Computed values

Compound  Case  Method  Remark  Thermodynamic threshold energy at 0 K [eV]
gas-phase ion-pair formation e⁻ + BMe(OtBu) → B(OtBu)⁺ (as loosely held pieces) + CH3⁻ + e⁻  -  B2GP-PLYP-D3(BJ)//ωB97X-D3(BJ)  not checked against measurements  10.40
gas-phase dissociative electron attachment e⁻ + CH3CO → CMe⁻ + O  parent molecule: acetyl radical  B2GP-PLYP-D3(BJ)//ωB97X-D3(BJ)  not checked against measurements  7.33
ion-pair process e⁻ + WOCl₄(AsH₃) → [WOCl₄]⁻ + [AsH₃]⁺ + e⁻ (gas phase)  -  B2GP-PLYP-D3(BJ)//ωB97X-D3(BJ)  not checked against measurements  6.66
gas-phase electron-impact dissociative ionization e + GeCl₃(O₂CH) → GeCl₂(O₂CH)⁺ + Cl + 2e  -  PBE0-D3(BJ)//ωB97X-D3(BJ)  not checked against measurements  11.34
gas-phase dissociative ionization e⁻ + SiMe2(vinyl) → SiMe2 + C2H3⁺ + 2 e⁻  -  CCSD(T)//ωB97X-D3(BJ)  not checked against measurements  11.70
gas-phase dissociative ionization e⁻ + Et2S → CH3CH2SCH2⁺ + CH3 + 2 e⁻  parent molecule: diethyl sulfide  r2SCAN-D4//ωB97X-D3(BJ)  not checked against measurements  10.03
gas-phase dissociative electron attachment e⁻ + RhCp(cod) → Rh(cod)⁻ + Cp  cod: 1,5-cyclooctadiene  ωB97M-V//ωB97X-D3(BJ)  not checked against measurements; a ground state's spin is unsure  3.91
the gas-phase ion-pair formation e⁻ + ZrCl3(OAc) → ZrCl2(OAc)⁺ + Cl⁻ + e⁻  -  r2SCAN-D4//ωB97X-D3(BJ)  not checked against measurements  7.87
electron-impact ion-pair formation from gas-phase In(NH₂) giving In⁺ + NH₂⁻  -  ωB97M-V//ωB97X-D3(BJ)  not checked against measurements  8.13
gas-phase negative ion formation via e⁻ + HfClBr₃ → HfBr₃⁻ + Cl  -  r2SCAN-D4//ωB97X-D3(BJ)  not checked against measurements  4.03
NH₂⁻ formation from gaseous WCl₃(NH₂) by electron-induced ion-pair dissociation, leaving WCl₃⁺  -  ωB97M-V//ωB97X-D3(BJ)  not checked against measurements; a ground state's spin is unsure  11.23
gas-phase dissociative electron attachment e⁻ + GeH2(vinyl) → GeH(vinyl)⁻ + H  -  B2GP-PLYP-D3(BJ)//ωB97X-D3(BJ)  not checked against measurements  1.33
gas-phase dissociative ionization e⁻ + AlMe(acac) → AlMe⁺ + acac + 2 e⁻  acac: acetylacetonato  r2SCAN-D4//ωB97X-D3(BJ)  not checked against measurements  11.87
gas-phase electron-impact dissociative ionization e + BO(OH) → B(OH)⁺ + O + 2e  -  PBE0-D3(BJ)//ωB97X-D3(BJ)  not checked against measurements  17.20
gas-phase electron-impact dissociative ionization NbFCl₂ + e⁻ → Cl⁺ + NbFCl + 2e⁻  -  B2GP-PLYP-D3(BJ)//ωB97X-D3(BJ)  not checked against measurements  17.29
electron attachment to an isolated MoF(OH) molecule with dissociation into neutral MoF and the OH⁻ anion  -  B2GP-PLYP-D3(BJ)//ωB97X-D3(BJ)  not checked against measurements  2.50
gas-phase dissociative electron attachment e⁻ + In(C5Me5)Me → In(C5Me5) + CH3⁻  -  r2SCAN-D4//ωB97X-D3(BJ)  not checked against measurements  0.42
gas-phase dissociative electron attachment e⁻ + PCl2(OiPr) → PCl(OiPr) + Cl⁻  -  ωB97M-V//ωB97X-D3(BJ)  not checked against measurements  0.05
e + RhH → Rh+ + H- + e (ion-pair production, gas phase)  -  ωB97M-V//ωB97X-D3(BJ)  not checked against measurements; an atom's spin-orbit lowering may be too small  9.33
gas-phase electron-impact dissociative ionization e + TaOCl → TaCl⁺ + O + 2e  -  r2SCAN-D4//ωB97X-D3(BJ)  not checked against measurements; a ground state's spin is unsure; lacks the spin-orbit correction  15.45
dissociative (e,2e) ionization of gas-phase SiF₃(OH) to OH⁺ and neutral SiF₃  -  CCSD(T)//ωB97X-D3(BJ)  not checked against measurements  18.93
gas-phase negative ion formation via e⁻ + OsO₂Cl₂ → OsOCl₂⁻ + O  -  r2SCAN-D4//ωB97X-D3(BJ)  not checked against measurements  2.85
the gas-phase ion-pair formation e⁻ + InMe2(NMe2) → InMe(NMe2)⁺ + CH3⁻ + e⁻  -  r2SCAN-D4//ωB97X-D3(BJ)  not checked against measurements  8.76
gas-phase dissociative ionization e⁻ + PMe2(NHtBu) → PMe2 + NHtBu⁺ (rearranged) + 2 e⁻  -  r2SCAN-D4//ωB97X-D3(BJ)  not checked against measurements  7.96